DFT results

Calculations on an O atom (neighbours Ga at 1.80 Å (which has 4 O), Zn at 2.06 Å (4 O), In at 2.17 Å (6 O)) in amorphous InGaZnO4 of low density (5.53 g/cm³) (defect-free, quenched sample 1) with r²SCAN (remark: not checked against measurements; a learned potential made the glass) yield an O 1s binding energy shift without final-state effects, relative to the O average in the defect-free film of -0.13 eV.
Calculations on an O atom (neighbours Zn at 1.97 Å (which has 4 O), Zn at 2.00 Å (4 O), Zn at 2.05 Å (4 O), Zn at 2.16 Å (4 O); 1.97 Å from the defect) at an O vacancy (charge +2; the missing O was bonded to 2 In and 2 Zn; nearest metals Zn at 1.8 Å, Zn at 2.4 Å, In at 2.6 Å, Zn at 2.6 Å and In at 2.7 Å) in In-Zn-O in the amorphous phase (In:Zn at. ratio 1:3) with r²SCAN (remark: not checked against measurements; a learned potential made the glass; without the cell's charged background, about 0.2 eV higher per unit of positive charge; with the core hole its sign may differ) yield an O 1s binding energy shift without final-state effects, relative to the O average in the defect-free film of 0.81 eV and an O 1s BE shift (initial state only, same atom, defective minus pristine) of 0.69 eV.